When BiAlPAs (space group Cc) is calculated with PBEsol (remark: doubtful: the gap is so narrow that the bands may be crossed or inverted), the theoretical bandgap is 0.03 eV.

When α-NaFeO2-type SrHfN2 is calculated with LDA, the atomic volume is 13.7 Å³/atom.